First-principles data

* amorphous ternary oxide containing indium and zinc in a mole ratio of 1 to 5, Zn atom (bonded to 4 O at 1.96 to 2.01 Å), defect-free, melt-quenched sample 6: HSE06 on r2SCAN geometries (remark: such values missed their lab check; a learned potential made the glass) quadrupole coupling C_Q of ⁶⁷Zn 14.4 MHz
* beta-silicon nitride, C_N–B_Si pair, N site with Si coordination number 3 and average bond distance 1.73 Å, supercell moment 1 μB for charge +1, 0 μB for charge 0: HISS mass-weighted displacement ΔQ between the charge states (+1/0) 3.00 amu^½ Å, largest displacement of an atom between the charge states (+1/0) 0.59 Å
* grain boundary diffusion of F along the Σ5 (310)[001] symmetric tilt grain boundary in fcc Rh: DFT-r2SCAN (remark: this method missed its lab check) energy of the substitutional F above the most stable state of F there 0.16 eV, energy of the pair of substitutional F and a vacancy on Rh sites above the most stable state of F there 1.03 eV, energy of the interstitial F above the most stable state of F there 0.00 eV
* alpha-alumina (No. 167), Ir_i defect, charge 0, spin 1/2, about C1 symmetry, nucleus: O with 3 Al at 1.81 to 1.98 Å and 1 Ir at 2.05 Å, 2.05 Å from the atom with the most spin: DFT-HSE06 (remark: this charge is never the stable one) principal ¹⁷O hyperfine value (smallest in size) -16.6 MHz, principal ¹⁷O hyperfine value (middle in size) -17.4 MHz, principal ¹⁷O hyperfine value (largest in size) -47.0 MHz, core-polarization part of the isotropic ¹⁷O hyperfine coupling 6.76 MHz